Computed values

At the HSE06 level, a (11-20)-oriented CuPt-ordered In2PAs surface (6.3 Å thick) shows a theoretical E_gap of 1.04 eV. According to HSE06@PBE, a (100)-oriented Cd3STe2 surface (I-4m2) (6.8 Å thick) has a theoretical E_gap of 1.86 eV. At the PBE level, the (0001) facet of quartz (SiO2) (P3221) (9.1 Å thick) shows a theoretical E_gap of 3.89 eV. In experiments on bulk SiO2 (quartz, P3121), the band gap is 9.0 eV (approximate). According to PBE, In4Sb3As (P-43m) has a theoretical E_gap of 0.00 eV.